1. BaPb$_2$S$_4$Sn in Imma: r²SCAN+rVV10 electric field gradient V$_{zz}$ at Ba 1.96 ×10²¹ V/m², Ba quadrupolar asymmetry parameter η$_Q$ 0.45, magnitude of C$_Q$(Ba) 11.2 MHz, max. NQR freq. (Ba) 5.78 MHz, electric field gradient V$_{zz}$ at Sn -0.99 ×10²¹ V/m², Sn quadrupolar asymmetry parameter η$_Q$ 0.04